First-principles data

With r2SCAN shifted to the HSE06 gap, we obtain for orthorhombic SbP5O14 in #62 a n_a(589 nm) of 1.70, a RI at 589 nm (along b) of 1.70 and a c-axis refractive index at 589 nm of 1.71.

Calculations on monoclinic Sr6AsP2Cl3 in #12 with r2SCAN yield a r2SCAN band gap before spin-orbit correction of 1.68 eV.

Calculations on orthorhombic Pd3Au4Al4 in #71 with r2SCAN yield a reflectance (λ = 450 nm) of 54 %, a reflectance (λ = 550 nm) of 58 %, a reflectance (λ = 633 nm) of 55 % and a reflectance (λ = 650 nm) of 56 %.

With r2SCAN, we obtain for Sc6Co2Si in Immm an ε_1 at 633 nm of 1.4 and an imaginary part of the dielectric function at 633 nm of 22.

With r2SCAN, we obtain for Ag3Ga2Al2 in C2/m a spectral width of the indefinite-permittivity range of 0.00 eV and an average interband ε₂ between 800 and 2500 nm of 39.

With r2SCAN, we obtain for rhombohedral HgSnF6 in #148 an average atomic basin volume of mercury from Bader analysis of 18.2 Å3, an average atomic basin volume of tin from Bader analysis of 9.3 Å3 and an average atomic basin volume of fluorine from Bader analysis of 15.6 Å3.

With r2SCAN with spin–orbit coupling, we obtain for tetragonal BaMgSbF in #129 an E_g (r2SCAN+SOC) of 1.37 eV.

Calculations on hexagonal Ca3AuAl3Si2 in #189 with r2SCAN yield a magnitude of the Al quadrupole coupling constant of 4.27 MHz, a highest ν_NQR(Al) of 1.23 MHz, a zz component of the Si electric-field-gradient tensor in its principal axis system of -4.52 ×10²¹ V/m² and a Si-site field-gradient asymmetry parameter of 0.00.

With r2SCAN+rVV10, we obtain for orthorhombic TlCeZnSe3 in #63 an E_hull of 36 meV/atom, a cohesion energy of 4.04 eV/atom, a calculated density of 6.35 g/cm3 and a DFT+SOC formation energy of -1.263 eV/atom.

Calculations on triclinic NaHfCl14 in #1 with r2SCAN+rVV10 yield an electron effective mass along a direction 7° from [001] of 39 m_e.

Calculations on cubic TiPdAuZn in #216 with r2SCAN yield a reflectance (λ = 450 nm) of 41 %, a reflectance (λ = 550 nm) of 47 %, a reflectance (λ = 633 nm) of 45 % and a reflectance (λ = 650 nm) of 46 %.

Calculations on triclinic C22H24La2O16 in #2 with r2SCAN+rVV10 yield a K_0 of 19 GPa.

Calculations on monoclinic Rb2Ga2Sb2Se in #12 with r2SCAN+rVV10 yield a closest Ga–Se contact distance of 2.46 Å, a closest Ga–Sb contact distance of 2.69 Å and a closest Rb–Se contact distance of 3.32 Å.

With r2SCAN+rVV10, we obtain for tetragonal In2SnBi in #99 an enthalpy of formation of 0.10 eV/atom.

Calculations on tetragonal La2Ag3InGa4 in #115 with r2SCAN yield a K_0 of 79 GPa.

Calculations on tetragonal CrRhTiO6 in #102 with r2SCAN+U yield a number of electrons in occupied 2p states per O atom of 4.8 and a DOS-weighted average of E − E_F over occupied O 2p states of -3.70 eV.